Within SevenNet-0 (machine-learned potential), VNi4Si10 (R-3m) is found to have a volume of 14 Å³ per atom.

Ba7CaHf8O24 (Pm-3m) was studied in HSE06@PBE, where its calculated electronic band gap equals 5.3 eV.

W3Mo5N8 (P3m1) (under 6 GPa pressure) was studied in LDA (VWN), where its electronic DOS in a window of about ±0.4 eV centered on the Fermi energy equals 0.382 states/eV per atom.

Y2CdSe4 (P-6m2) was studied in PBE0@PBE, where its calculated electronic band gap equals 2.6 eV.

wurtzite InAs (P6_3mc) was studied in GFN1-xTB (tight binding), where its lowest zone-centre optic mode frequency (negative when imaginary) equals 14.95 cm⁻¹.

HgBa2CuO4 (P4/mmm) was studied in revTPSS (remark: doubtful: it includes the strain energy of another functional's geometry), where its formation enthalpy equals -1.6 eV per atom.

TiCrCSi (R3m) (under 6 GPa pressure) was studied in DFT (r2SCAN), where its electronic DOS in a window of about ±0.2 eV centered on the Fermi energy equals 0.873 states/eV per atom and its average band velocity magnitude at EF equals 2.443 10⁵ m/s.

A two-dimensional crystal of AgGaSSe was studied in DFT (LDA) (remark: doubtful), where its workfunction equals 5.9 eV.

Within HSE06@PBE, CuAu-ordered GaAlN2 (P-4m2) is found to have a calculated electronic band gap of 3.9 eV.

Within RPBE, GaAlSb2 (P-4m2) (under biaxial strain of -1% in the (001) plane) is found to have an E_strain of 1.524 meV/atom and an average in-plane normal stress (+ tensile, − compressive) of -0.793 GPa.

ZrTiN2 (R-3m) was studied in DFT (PBE), where its formation enthalpy equals -1.7 eV per atom.

MnFeSn4 (I422) was studied in DFT (PBEsol), where its formation enthalpy equals 0.0 eV per atom.